First-principles data

[r²SCAN] MnFeZn (space group I4mm): Fermi-level density of states = 0.42 per eV per atom
[r²SCAN] Sr2CaMg2 (space group P4/mbm): Fermi-level density of states = 0.98 per eV per atom